Simulation summary

Calculations on the Si–Si complex (SiY–SiY) in cubic Y<sub>2</sub>O<sub>3</sub> (Ia-3, no. 206) (charge +1, spin 1/2, on the Y site with 6 O at a mean 2.28 Å and the Y site with 6 O at a mean 2.28 Å, about C1 symmetry, nucleus: Y with 6 O at 2.17 to 2.56 Å, with the most spin) with r²SCAN on HSE06 geometries (remark: hardly checked against measurements for such a metal; this charge is never the stable one; the orbital term is left out, and may be large; the isotropic part lacks core polarization) yield an isotropic HFCC of ⁸⁹Y of -107 MHz and an Y-89 axial HFCC b (A∥ = a<sub>iso</sub> + 2b) of -3.14 MHz.